[DD-PBE0 on HSE06 geometries] monoclinic ZrO2 in P21/c, Nb on Zr's site next to interstitial F, charge -1, spin 1/2, about C1 symmetry, nucleus: Nb with 7 O at 1.97 to 2.39 Å, part of the defect and with the most spin (remark: transition-metal guests' couplings missed their lab check; the orbital term is left out, and may be large): axial part (A∥ − A_iso)/2 of the niobium-93 hyperfine tensor = -98.1 MHz
[LC-ωPBE-D3(BJ)/SMD//B3LYP-D4 with no outer waters] aqueous conversion of [Mn(C2O4)2(H2O)2]²⁻ (distorted octahedral, sextet, ligand bound by 4 carboxyl O) to [Mn(C2O4)2(H2O)3]²⁻ (octahedral, sextet, ligand bound by 3 carboxyl O), balanced by liquid water; ligand, in any protonation state: oxalate (remark: not checked against measurements): standard-state Gibbs free energy change (25 °C) = 30.1 kJ/mol